Task: estimate the r²SCANh result for triclinic Al$_3$InN$_2$PAs (P1, No. 1).
Answer: ΔE$_{mix}$ vs. I$\bar{4}$ In$_4$N$_2$PAs and I$\bar{4}$ Al$_4$N$_2$PAs -3.569 meV atom⁻¹